Computed values

Compound, Space group, Case, Functional, Remark, Result
YbHg2, P6/mmm, -, PET-OMat-S (machine-learned potential), -, elastic constant C44 13.37 GPa; Poisson's ratio (Hill average) 0.356; longitudinal speed of sound in a polycrystal 2.650 km/s; transverse speed of sound in a polycrystal 1.252 km/s; elastic Debye temperature 146.1 K
Sc4Ti4Si3Ge, I4mm, -, WC, doubtful: it includes the strain energy of another functional's geometry, formation energy -0.8 eV/atom
In2AlN3, Cm, "Cu_i⁰ center, periodic cell with 36 atoms", r2SCAN meta-GGA, -, largest shift of a host atom 0.688 Å
ordered Si0.5Ge0.5(100) surface, Pnnm, "hydrogen-terminated film, 11.1 Å thick", DFT (PBEsol), -, electron affinity 3.7 eV
TaW3S5Se3, P3m1, "Cu_i⁰ center, periodic cell with 36 atoms", SOGGA, -, density of states within about 0.4 eV of the Fermi level 0.204 states/eV per atom
AgZn2Ga, P4/mmm, -, r2SCAN meta-GGA, "doubtful: the k-mesh, or the interpolation on it, may be too coarse", density of states within about 0.4 eV of the Fermi level 0.262 states/eV per atom
AuCuSi, F-43m, "(110) surface, 10.1 Å film", DFT-LDA, -, work function 4.9 eV
MgY3Sc3Se8, R-3m, "neutral Y vacancy, 30-atom cell", r2SCAN+D3(BJ)-ATM, -, density of states within about 0.4 eV of the Fermi level 0.273 states/eV per atom
VWC2, Imm2, -, DFT (PBEsol), -, calculated band gap 0.0 eV
Ge7SiC4, P3m1, "neutral Ge-on-C antisite (site 1 of 4), 36-atom cell, from the pure elements", r2SCAN meta-GGA, -, formation energy -0.6 eV
cubic perovskite BaMoO3, Pm-3m, -, DFT-LDA, -, density of states within about 0.4 eV of the Fermi level 0.381 states/eV per atom
ScTi2PtN(100) surface, I4/mcm, film 11.4 angstroms in thickness, r2SCAN meta-GGA, -, mean distance to the nearest neighbour 2.185 Å; distance between the film's outermost nuclei 10.30 Å; shortest distance between two atoms 1.961 Å
RhClI2, C2/m, "sheet, 2-layer", HSE12s, -, calculated band gap 2.4 eV
CdZn6O7, Imm2, "Al_Zn center (site 3 of 3), 1/12 substitution", HSE06 hybrid DFT, doubtful: it includes the strain energy of another functional's geometry, substitution energy -3.1 eV
Ag4Cu3, C2/m, -, DFT (PBEsol), -, density of states within about 0.2 eV of the Fermi level 0.280 states/eV per atom
Cd4SnS5(100) surface, I4/mmm, film 7.7 angstroms in thickness, HSE06 hybrid DFT, -, calculated smallest direct gap 1.195 eV